TaV2C [P63/mmc]; r2SCAN; calculated density: 9.62 g/cc; energy above the lowest-energy combination of other phases: 174 meV per atom; E_coh per atom: 6.55 eV per atom; electronic DOS g(E_F): 1.04 per eV per atom
monoclinic Ti5O (titanium oxide) [C2/m]; r2SCAN; bulk elastic modulus: 145 GPa
rhombohedral Mn6Rh6Ga3Ge (manganese rhodium gallium germanide) [R-3m]; r2SCAN (remark: the magnetic order is undecided); maximum local magnetic moment: 3.88 μ_B; volume magnetization μ_0M: 0.10 T; magnitude of the spin polarization at the Fermi level: 5 %; lowest energy among non-FM spin configurations, referenced to FM: -118 meV per magnetic atom
tetragonal Na2BaGeO4 [I-42m]; HSE06; κ_ph at room temperature along the most thermally conductive direction, from the BTE at the HSE06 level: 2.27 W/m·K
Ca2Ge3O8 [C2/m]; r2SCAN+U; calculated band gap E_g: 3.9 eV
Mn2GeO4 [Pnma]; r2SCAN+U; maximum local magnetic moment: 4.26 μ_B; volume magnetization μ_0M: 0.00 T; lowest energy among non-FM spin configurations, referenced to FM: -21 meV per magnetic atom
orthorhombic Zn3MoN4 (zinc molybdenum nitride) [Pmn21]; an optimally tuned hybrid (PBE-based, with a spin-orbit correction); calculated energy difference ΔE_g between the smallest direct and fundamental band gaps using the optimally tuned (OT) hybrid: 0.27 eV
cubic AcSb (actinium antimonide) [Fm-3m]; r2SCAN+rVV10; mean atomic volume: 39 Å³ per atom